Computed values

Crystal  Symmetry  System  Theory  Remark  Result
lithium aluminum disulfide (LiAlS2)  R3m, #160  (11-20) surface plane, d_slab = 3.8 Å  PBE+D4  -  ionization potential 6.44 eV
Nb5VSn2  P-4m2, #115  -  AM05  -  volume per atom 17.8 Å³ per atom
fcc copper(1 1 1) surface  -  d_slab = 16.5 Å  GGA-PBE  -  mean density of states in a window of roughly ±0.2 eV centred on EF 0.310 states/eV per atom
FeCoB2  Pmc21  (010) surface, 7.8 Å film  GGA-PBEsol  -  net magnetic moment μ 0.38 μB/atom
PtCu2Al2(0 0 1) surface  C2/m, #12  d_slab = 13.4 Å  GGA-PBE  -  mean density of states in a window of roughly ±0.2 eV centred on EF 0.295 states/eV per atom
GeSSe  P3m1, #156  S-site P, 1 out of 9  PBE+D3(BJ)  -  cell parameter a 3.543 Å; cell parameter along the c axis 5.544 Å; mean dopant–neighbour distance over the 3 closest atoms 2.460 Å; lattice volume change on a per-atom basis -3.307 %
cesium lead bromide (CsPbBr3)  I4/mcm, #140  neutral Br-on-Pb antisite defect, 30-atom supercell, elemental reference states  MACE-MPA-0 (machine-learned potential)  -  formation energy 3.34 eV
Sn2Ge3SeTe4(0 1 0) surface  Cm, #8  d_slab = 6.3 Å  GGA-PBE  doubtful: the k-mesh, or the interpolation on it, may be too coarse  computed band-gap energy 0.40 eV